* ordered Si1.5Ge0.5C (P2_1), phosphorus atom occupying a germanium lattice site, 1 in 4: DFT (r2SCAN) density of states within about 0.4 eV of the Fermi energy 0.171 states/eV per atom
* ordered Hf0.5Zr0.5Si0.5Ge0.5 (Pmn2_1): RPBE density of states within about 0.4 eV of the Fermi energy 0.276 states/eV per atom
* ordered In0.75Al0.25Sb0.75As0.25 (Pmmm), cadmium atom occupying an indium lattice site (site 2 of 2), 5.56% Cd: DFT (PBE) density of states within about 0.4 eV of the Fermi energy 0.498 states/eV per atom
* Ta3Al5 (P4/mmm): rSCAN density of states within about 0.4 eV of the Fermi energy 0.391 states/eV per atom
* Fe2Ni2B3 (C2/c), P substituting for B (10-fold site), 16.7% P: TPSS (remark: doubtful: the average over energy may be far from the value at the Fermi level itself, and can even change the other way) density of states within about 0.4 eV of the Fermi energy 0.677 states/eV per atom
* Ni (Fm-3m), Ag substituting for Ni, 1 in 27: DFT (PBE) density of states within about 0.4 eV of the Fermi energy 1.523 states/eV per atom, spin polarization near the Fermi level -71.77 %, total magnetic moment per cell 16.99 μ_B, maximum local spin moment 0.713 μ_B
* C15 ScNi2, titanium atom occupying a scandium lattice site, 1 in 8: DFT (r2SCAN) density of states within about 0.4 eV of the Fermi energy 0.805 states/eV per atom
* ordered W0.5Mo0.5Al5 (P312), zinc atom occupying an aluminum lattice site (site 2 of 5), 1 in 30: DFT (PBE) density of states within about 0.4 eV of the Fermi energy 0.206 states/eV per atom
* ordered Hf0.5Zr1.5CN (C2): r²SCAN+rVV10 density of states within about 0.4 eV of the Fermi energy 0.225 states/eV per atom
* RuCuAl4 (I422): DFT (PBE) density of states within about 0.4 eV of the Fermi energy 0.503 states/eV per atom
* HfWO4 (P-1), niobium atom occupying a tungsten lattice site, 25% Nb: DFT (PBEsol) density of states within about 0.4 eV of the Fermi energy 0.465 states/eV per atom
* ordered PtGe0.25Si0.75 (Pm), antimony atom occupying a silicon lattice site (site 2 of 3), 1 in 12: DFT (PBEsol) density of states within about 0.4 eV of the Fermi energy 0.270 states/eV per atom
* ordered Hf0.5Ti0.5IrSi2 (Pm), platinum atom occupying an iridium lattice site (site 1 of 2), 1 in 8: DFT (PBEsol) density of states within about 0.4 eV of the Fermi energy 0.492 states/eV per atom
* Heusler Co2MnGa: DFT (PBEsol) density of states within about 0.4 eV of the Fermi energy 0.611 states/eV per atom, spin polarization near the Fermi level 63.62 %, maximum local spin moment 2.575 μ_B [measured: ordered moment 3 μB (L21, for Mn)]
* Bi7AsSe4 (P3m1), neutral As-on-Bi antisite (site 2 of 7), 36-atom cell: DFT (PBEsol) (remark: doubtful) density of states within about 0.4 eV of the Fermi energy 0.455 states/eV per atom
* TaB (Fm-3m), neutral B vacancy, 32-atom cell: DFT (PBEsol) density of states within about 0.4 eV of the Fermi energy 0.239 states/eV per atom
* Th3Tl5 (Cmcm): DFT (r2SCAN) density of states within about 0.4 eV of the Fermi energy 0.558 states/eV per atom
* TiTaGe2Si2 (C2), indium atom occupying a silicon lattice site (10-fold site), 25% In: DFT (PBEsol) density of states within about 0.4 eV of the Fermi energy 0.299 states/eV per atom
* W3MoGeSi7 (Amm2), Hf substituting for W (next to 10 Si), 1 in 6: DFT (r2SCAN) density of states within about 0.4 eV of the Fermi energy 0.185 states/eV per atom
* Nb5C2N3 (P-6m2), Cl substituting for C, 1 in 8: DFT (PBEsol) density of states within about 0.4 eV of the Fermi energy 0.341 states/eV per atom
* tetratantalum hafnium pentacarbide (HfTa4C5) (C2/m), neutral interstitial hydrogen, 30-atom cell: r²SCAN+D3(BJ) density of states within about 0.4 eV of the Fermi energy 0.259 states/eV per atom
* hafnium disilicide (HfSi2) (C2/c), aluminum atom occupying a silicon lattice site (next to 4 Hf and 4 Si), 1 in 20: DFT (r2SCAN) density of states within about 0.4 eV of the Fermi energy 0.197 states/eV per atom
* Si2CGe (R3m), arsenic atom occupying a germanium lattice site, 1 in 7: DFT (PBEsol) density of states within about 0.4 eV of the Fermi energy 0.222 states/eV per atom
* Hf6NiSb2 (P31m): DFT (PBE) density of states within about 0.4 eV of the Fermi energy 0.636 states/eV per atom
* Ge3C (P3m1): DFT (PBE) density of states within about 0.4 eV of the Fermi energy 0.158 states/eV per atom
* Pt3AuBi2Sn2 (P3m1): DFT (PBE) density of states within about 0.4 eV of the Fermi energy 0.475 states/eV per atom
* MgTi2O4 (I4_1/amd), neutral titanium-site vacancy, 28-atom cell: PW91 density of states within about 0.4 eV of the Fermi energy 0.483 states/eV per atom
* HfTiC2 (P4/mmm), B substituting for C (next to 2 Hf and 4 Ti), 1 in 16: DFT (PBEsol) density of states within about 0.4 eV of the Fermi energy 0.177 states/eV per atom
* tin (Sn) (P6_3/mmc): AM05 density of states within about 0.4 eV of the Fermi energy 0.076 states/eV per atom
* Pt3In7 (Im-3m), Ga substituting for In (7-fold site), 7.14% Ga: LDA+SOC (remark: doubtful) density of states within about 0.4 eV of the Fermi energy 0.306 states/eV per atom
* WTiSe4 (P-6m2), scandium atom occupying a tungsten lattice site, 1 in 4: optB86b-vdW density of states within about 0.4 eV of the Fermi energy 0.533 states/eV per atom
* PtCuAl4 (P4/mmm), cadmium atom occupying a copper lattice site, 1 in 4: SCAN density of states within about 0.4 eV of the Fermi energy 0.323 states/eV per atom